Simulation summary

compound & space group & theory & m$_e$* [m0] \\
\hline
Ag$_2$O$_3$SeSiSr & P1 & TASK & 0.31 \\